Calculated properties

DFT-PBEsol run on hydroxylated α-Al2O3(0001), with 15.3 bridging OH per nm², band of the O-H stretch of OH bonded to two Al (one mode per cell) at the reacting site before the step O-SiMe3* + Al2Me6 → O-Al2Me5* + SiMe4 (earlier: SiMe3(NMe2) binds at O-H and loses NMe2 as HNMe2), 1.4 nm² cell (remark: not checked against measurements) finished: IR intensity per cell from the dynamic dipole normal to the surface = 11 km/mol
DD-r2SCAN run on cubic Y2O3 (Ia-3), substitutional nickel on the yttrium site, at the Y site with 6 O neighbors (average distance 2.28 Å), spin moment 1 μB in the -2 charge state and 0 μB in the -3 charge state, with the -3 charge state in a metastable structure (remark: it has rearranged away from the named sites) finished: mass-weighted displacement ΔQ between charge states -2 and -3 = 4.68 amu^½ Å, peak atomic displacement for the -2/-3 charge-state pair = 0.54 Å
DFT-r2SCAN run on amorphous phase of In-Ga-Zn-O with 1:3:6 cation stoichiometry, O atom (bonded to 1 In and 3 Zn; 3.27 Å from the defect) at an O vacancy with one H 4.0 Å away (charge -1; as H on metal; the missing O was bonded to 2 Ga and 2 Zn; the metals nearest to the vacant site are Ga at 1.3 Å, Zn at 1.8 Å, Zn at 2.0 Å, Zn at 3.1 Å and Ga at 3.6 Å) (remark: such values missed their lab check; a learned potential made the glass; metals trap two of the electrons, and in HSE06 such forms are almost never as stable as charge +1; includes a lasting rearrangement of the glass) finished: ¹⁷O quadrupolar coupling constant C_Q = -2.00 MHz, electric field gradient asymmetry parameter = 0.80
PBE0-D3(BJ) on r2SCAN+rVV10 geometries run on glassy Al3O3N, reaction Al-O + HCl → Al-Cl + H-O of one molecule with one Al-O bond, one site chosen for a low TS energy: bond length 1.95 Å, Al under attack bound to 4 O and 1 N, departing O bound to 3 Al at 109° and 138° from the bond (remark: the same calculation in r2SCAN+rVV10 missed its lab check on reaction energies; a learned potential made the glass; other bonds change too; the search is unsure in glasses with a metal; the molecule falls apart with no barrier) finished: E(product) − E(empty glass) − E(free molecule) = 0.43 eV
optB86b-vdW on r2SCAN geometries run on NiAl (Pm-3m), substitutional yttrium on the aluminum site, Δμ_i ≤ 0 and vacancy E_f ≥ 0 as the only bounds on the rich limits, no limits from other compounds (remark: not checked against measurements) finished: defect formation energy of dissolved Y, Ni-rich chemical potentials, bulk Y reference = 0.52 eV, defect formation energy of dissolved Y, Al-rich chemical potentials, bulk Y reference = 1.59 eV
DD-PBE0 on HSE06 geometries run on monoclinic ZrO2 (P2_1/c), oxygen self-interstitial next to substitutional niobium on the zirconium site, charge 0, spin 1/2, about C1 symmetry, nucleus: Zr with 8 O at 2.07 to 2.36 Å, 2.12 Å from the atom with the most spin (remark: this charge is never the stable one; the isotropic part lacks core polarization) finished: axial hyperfine parameter b of ⁹¹Zr (defined by A∥ = a + 2b) = 0.37 MHz
HSE06 ΔSCF on r2SCAN+rVV10 geometries run on bare GaAs(110) surface, O atom (bonded to 3 Ga of the surface) of reacted N2O (split into N2 (with no bond to the surface) and O (on Ga)), 0.74 nm⁻² coverage (remark: its lab check passed, but had no case like this; other products may be lower) finished: O 1s core-level binding energy (CLBE, from the surface's pre-adsorption vacuum level, aligned to one measured peak) = 535.01 eV
DFT-HSE06 run on beta-Ga2O3, substitutional titanium on the gallium site next to substitutional lithium on the gallium site, charge +2, spin 3/2, on the Ga site with 4 O at a mean 1.84 Å and the Ga site with 6 O at a mean 2.00 Å, about Cs symmetry, nucleus: O with 3 Ga at 1.86 to 1.99 Å, 4.9 Å from the atom with the most spin, mean of 2 alike (remark: the ground state is unsure) finished: isotropic ¹⁷O HFCC = -12.9 MHz, electron–nuclear dipolar coupling constant T for ¹⁷O (A∥ = A_iso + 2T) = -8.48 MHz, quadrupolar coupling constant χ of oxygen-17 = 3.13 MHz, asymmetry parameter η = 0.02, net spin within the atom's Voronoi cell = 0.144 electrons, N_s↑ − N_s↓ in the atom's PAW sphere = 0.006 electrons